Calculations on Zr3Ru3VSi2 in P-62m with r2SCAN (remark: doubtful: the cell and its end members may not have kept one structure) yield an excess enthalpy over a mechanical mixture of P-62m ZrRuSi and P-62m ZrRuV of -42.18 meV/atom.